[RPBE] Ga dangling-bond centre with two As and one O neighbours near the interface of Al2O3 and cation-terminated In0.5Ga0.5As(001), 0.5 Å into the In0.5Ga0.5As from interface 1, the upper cation-terminated (001) face of In0.5Ga0.5As against Al2O3, total charge 0, reaction: among the atoms of Ga-H + HCl, a step that breaks Cl-H and forms In-Cl, Al-O and H-H (remark: one path at one site in one model; the H2 is bound to the site; the start is hardly a minimum; the products have a lower arrangement; not checked against measurements): reaction energy, ΔE = -0.12 eV
[RPBE] unbroken Si-O bond near the HfO2/SiO2/Si0.75Ge0.25(001) interface (Si0.75Ge0.25 strained to Si), 1.7 Å into the amorphous SiO2 from interface 1, the upper (001) face of Si0.75Ge0.25 against SiO2, total charge 0, reaction: among the atoms of Si-O + H2, a step that breaks Hf-H and H-H and forms O-H and Si-H (remark: one path at one site in one model; not checked against measurements): reaction energy, ΔE = 2.01 eV